hexagonal Nb12Al5SiC6 (P-62m)
functional: vdW-DF-C09
density of states within about 0.4 eV of the Fermi level: 0.374 states/eV per atom

tetragonal Cu7GaSi2 (I4/mmm), Li replacing Ga, 1 in 5
functional: PBEsol
density of states within about 0.4 eV of the Fermi level: 0.296 states/eV per atom

CuAl2-type FeGe2, Ru replacing Fe, 1 in 8
functional: optB86b-vdW
density of states within about 0.4 eV of the Fermi level: 0.558 states/eV per atom
spin polarisation near the Fermi level: -25.10 %
net spin moment of the cell: 8.783 μB
largest spin moment on one atom: 1.408 μB

trigonal ordered PtSe1.2Te0.8 (P3m1), S replacing Se (site 4 of 6), 1 in 18
functional: r2SCAN+D3(BJ)
density of states within about 0.4 eV of the Fermi level: 0.301 states/eV per atom

orthorhombic SrFe2NAs (Cmcm), Ni replacing As, 1 in 6
functional: HSE06
density of states within about 0.4 eV of the Fermi level: 0.211 states/eV per atom
spin polarisation near the Fermi level: 18.98 %
net spin moment of the cell: 44.95 μB
largest spin moment on one atom: 3.272 μB

tetragonal NbMoNi14 (P4/mmm)
functional: MS1
density of states within about 0.4 eV of the Fermi level: 0.759 states/eV per atom
spin polarisation near the Fermi level: -43.08 %
largest spin moment on one atom: 1.051 μB

hexagonal TaNb2AlB8 (P6/mmm), W replacing Ta, 1 in 4
functional: r2SCAN+rVV10+SOC
density of states within about 0.4 eV of the Fermi level: 0.248 states/eV per atom

tetragonal NbRuIr2 (P4/mmm), neutral antisite Nb on the Ru sublattice, 32-atom cell
functional: SOGGA
density of states within about 0.4 eV of the Fermi level: 0.708 states/eV per atom

tetragonal SrPd3Si (P4/nmm), neutral Sr vacancy, 40-atom cell
functional: HISS
density of states within about 0.4 eV of the Fermi level: 0.307 states/eV per atom

tetragonal SrNi4In2 (I4/mcm)
functional: r2SCAN
density of states within about 0.4 eV of the Fermi level: 0.865 states/eV per atom

cubic RhCoZnGa (F-43m), Hg replacing Ga, 1 in 8
functional: HSE06
density of states within about 0.4 eV of the Fermi level: 0.322 states/eV per atom

In5Al2N3As4 (R3m), P substituting for As (site 4 of 4), 25% P
functional: PBEsol
density of states within about 0.4 eV of the Fermi level: 0.068 states/eV per atom

trigonal Hf3Zr2TiN6 (P-3m1), C replacing N (site 2 of 3), 1 in 24
functional: r2SCAN
density of states within about 0.4 eV of the Fermi level: 0.316 states/eV per atom

cubic TiMnCo4 (F-43m), Al replacing Co, 1 in 16
functional: PBEsol
density of states within about 0.4 eV of the Fermi level: 1.125 states/eV per atom
spin polarisation near the Fermi level: -42.35 %
net spin moment of the cell: 29.35 μB
largest spin moment on one atom: 3.329 μB

1T-HfTe2 (P-3m1), Nb substituting for Hf, 1 in 9
functional: r2SCAN+D3(BJ)
density of states within about 0.4 eV of the Fermi level: 0.299 states/eV per atom

trigonal ordered Ta0.5Nb0.5N (P-3m1), O replacing N (next to 6 Ta), 16.7% O
functional: PBEsol
density of states within about 0.4 eV of the Fermi level: 0.336 states/eV per atom

monoclinic TaCo2Al5 (P2/m)
functional: LDA
density of states within about 0.4 eV of the Fermi level: 0.626 states/eV per atom

NbPd6Cu (P4/mmm), neutral Nb vacancy, 32-atom cell
functional: r2SCAN+rVV10
density of states within about 0.4 eV of the Fermi level: 0.883 states/eV per atom

tetragonal La2Ir3AgSb4 (P-4m2)
functional: rev-vdW-DF2
density of states within about 0.4 eV of the Fermi level: 0.477 states/eV per atom

tetragonal SrMoNiP2 (I-4m2), neutral Sr vacancy, 25-atom cell
functional: r2SCAN
density of states within about 0.4 eV of the Fermi level: 0.500 states/eV per atom

Ti4C3O (Cmmm)
functional: r2SCAN+SOC
density of states within about 0.4 eV of the Fermi level: 0.311 states/eV per atom

trigonal GdPdIn (P31m), neutral Pd vacancy (9-fold site), 27-atom cell
functional: HSE06
density of states within about 0.4 eV of the Fermi level: 0.483 states/eV per atom
spin polarisation near the Fermi level: -3.04 %
net spin moment of the cell: 67.54 μB
largest spin moment on one atom: 7.217 μB

TaVPd6 (P4/mmm), Zr substituting for Ta, 1 in 4
functional: HSE06
density of states within about 0.4 eV of the Fermi level: 0.155 states/eV per atom
net spin moment of the cell: 8.057 μB
largest spin moment on one atom: 2.057 μB

tetragonal Ti3MoWRh (I4/mmm)
functional: LDA
density of states within about 0.4 eV of the Fermi level: 1.013 states/eV per atom